compound & system & functional & remark & number of contacts per unit area between film Al and electrode N atoms [per nm²] & minimum Al(film)–N(electrode) interatomic distance d_min [Å] & mean interfacial bond length between film Al and electrode N [Å] & number of contacts per unit area between film Y and electrode N atoms [per nm²] & minimum Y(film)–N(electrode) interatomic distance d_min [Å] & mean interfacial bond length between film Y and electrode N [Å] \\
\hline
wurtzite Al₀.₇₅Y₀.₂₅N(0001) film sandwiched between N-terminated ZrN(111) electrodes under short-circuit conditions & 8 cation planes thick, ordered alloy with zigzag chains of the rarer cation, rock-salt ZrN strained to fit the film, single domain, at the interface that the polarization points toward & r2SCAN+rVV10 & not checked against measurements; an electrode reconstructed; an interface reacted & 8.1 & 1.93 & 1.94 & 2.7 & 2.25 & 2.25 \\